Calculations on an extra Ag atom in amorphous SiO2 of ordinary density, built by bond switching (charge +1, mean over cells) with r²SCAN (remark: the glass is a bond-switching model) yield a Bader charge of Ag at the highest-energy point of the migration path of 0.79 e, a M<sub>tot</sub> (migration transition state) of 0.0 μB, a d<sub>min</sub>(Ag–X), X = any atom, migration saddle point of 2.37 Å and a glass strain energy at the top of the migration barrier of 0.36 eV.